Crystal; Space group; System; Theory; Remark; Result; observed
Hf3ScGe4Sb4; I4mm; -; PET-OMAD-S (machine-learned potential); -; incompressibility 97 GPa; -
hexagonal YPdZn; P-62m; -; PET-MAD-S 1.6 (machine-learned potential); -; volume per atom 19.5 Å^3/atom; -
hexagonal Y3CuSiSe7; P6_3; neutral interstitial Li atom (Li_i), calculated in a cell of 24 atoms; r2SCAN+D3(BJ); doubtful; "total spin magnetic moment of the cell 0.377 μ_B; highest spin moment of any atom 0.075 μ_B"; -
tetragonal UCuBi2 (100) surface; P4/nmm; 9.0 Å thick layer; DFT (LDA); not the ground state; vacuum work function 4.08 eV; -
BaGaAlTe4; -; (100)-cut slab, thickness: approx. 8 Å, indexing: ordered cell; TASK; -; CBM depth below vacuum 3.12 eV; -
orthorhombic Ru5CoAl6; Cmmm; -; DFT-r2SCAN; -; "crystallographic density D_x 7.745 g/cm3; mean nearest-neighbour (NN) spacing 2.543 Å; lattice constant a 4.183 Å; cell length b 12.55 Å; lattice parameter c 5.931 Å; average distance between Ru and its 8 nearest neighbours 2.568 Å"; -
Ti5CN4; I4/mmm; neutral N vacancy (site 2 of 2), 50-atom cell, from the pure elements; DFT-PBEsol; -; formation energy E_f 2.81 eV; -
monoclinic Cs2MnCl4 (dicesium manganese tetrachloride); C2/m; Cu dopant on a Mn site (Cu_Mn), sublattice concentration 1/4; DFT-PBEsol; -; "total spin magnetic moment of the cell 4 μ_B; highest spin moment of any atom 4.324 μ_B"; -
MgTaRuIr; F-43m; (110) surface, 15.4 Å film; r2SCAN+D3(BJ)-ATM+SOC; doubtful: it includes the strain energy of another functional's geometry; specific surface energy 2.93 J/m²; -
1T-VS2; P-3m1; -; DFT (LDA); -; "DOS within ~0.4 eV of E_F 0.696 states/eV per atom; electron spin polarization in an energy window around E_F 1.60 %; highest spin moment of any atom 0.155 μ_B"; -
1T-platinum disulphide; -; Fe dopant on a Pt site (Fe_Pt), x_Fe = 16.7%; optB86b-vdW; doubtful: the moment doesn't fit the electron count, so bands are partly filled on this k-mesh; "total spin magnetic moment of the cell 1.157 μ_B; highest spin moment of any atom 1.050 μ_B"; -
skippenite (Bi2Se2Te); R-3m; Pt dopant on a Bi site (Pt_Bi), sublattice concentration 1/14; DFT (LDA); doubtful: it includes the strain energy of another functional's geometry; ΔE_sub 0.83 eV; -
tetragonal NiAu2In; P4/mmm; neutral Ni-on-In antisite (Ni_In), 32-atom cell, μ_i = μ_i(pure element); DFT-HSE06; doubtful: it includes the strain energy of another functional's geometry; formation energy E_f 1.09 eV; -
trigonal InAl5As3Sb3; P3m1; Ge dopant on a Sb site (Ge_Sb) (site 3 of 3), sublattice concentration 1/9; r2SCAN+rVV10; doubtful: it includes the strain energy of another functional's geometry; ΔE_sub 0.56 eV; -
orthorhombic CoRuPt2Ni6Al6; Imm2; -; DFT-PBEsol; -; volume per atom 12.2 Å^3/atom; -
triclinic Cd4Mg3ZnO8; P1; -; DFT-r2SCAN; doubtful; m_h* (harmonic average over directions) 0.753 mₑ; -
orthorhombic Yb5Cu2Cd; Fmmm; Hf dopant on an Yb site (Hf_Yb) (3-fold site), sublattice concentration 1/20; DFT-r2SCAN; -; DOS within ~0.4 eV of E_F 0.637 states/eV per atom; -
monoclinic ZnBi2O4; C2/m; Pb dopant on a Bi site (Pb_Bi), sublattice concentration 1/8; DFT-r2SCAN; -; "lattice constant a 10.33 Å; cell length b 3.419 Å; lattice parameter c 6.602 Å; relative change in mean atomic volume -0.778 %"; -
stephanite (Ag5SbS4); -; P dopant on a Sb site (P_Sb), sublattice concentration 1/4; DSH; -; "calculated widest band gap in the vicinity of the Fermi level 1.867 eV; calculated HOMO-LUMO gap 1.867 eV"; undoped Ag5SbS4 (stephanite, Cmc21): band gap 1.6 eV
monoclinic Sr6AsP2At3; C2/m; -; DFT-r2SCAN; -; "crystallographic density D_x 4.893 g/cm3; mean nearest-neighbour (NN) spacing 3.187 Å; lattice constant a 7.946 Å; cell length b 13.76 Å; lattice parameter c 8.447 Å; lattice angle β of the conventional cell 108.3 deg"; -
orthorhombic InGaAl2Sb4; Amm2; neutral Sb-site vacancy (V_Sb) (site 2 of 6), calculated in a cell of 32 atoms; r2SCAN+D4; doubtful; "total spin magnetic moment of the cell 0.331 μ_B; highest spin moment of any atom 0.046 μ_B"; -
orthorhombic KTlCdSnTe4 (010) surface; I222; 12.6 Å thick layer; DFT-PBEsol; -; CBM depth below vacuum 4.28 eV; -
Ni4Zn; -; (110) film, about 12 Å thick ({210} on the underlying cubic axes); DFT-r2SCAN; -; "DOS within ~0.2 eV of E_F 0.961 states/eV per atom; electron spin polarization in an energy window around E_F -64.99 %; highest spin moment of any atom 0.697 μ_B"; -
cubic AuInSn (110) surface; F-43m; 7.0 Å thick layer; DFT-r2SCAN; -; DOS within ~0.2 eV of E_F 0.597 states/eV per atom; -